Simulation summary

Compound, Space group, Method, Result, expt.
β-AlLi, Fd-3m, r2SCAN meta-GGA, ρ 1.77 g/cm³; decomposition energy ΔEd (compound minus competing phases) -16 meV atom⁻¹; atomisation energy per atom 2.78 eV atom⁻¹; DOS at the Fermi level 0.16 per eV per atom, "density = 1.725 g/cm³ (δ, cubic)"
Cs3NiO4, P21/m, r2SCAN+rVV10, ρ 4.86 g/cm³; atomisation energy per atom 3.57 eV atom⁻¹, -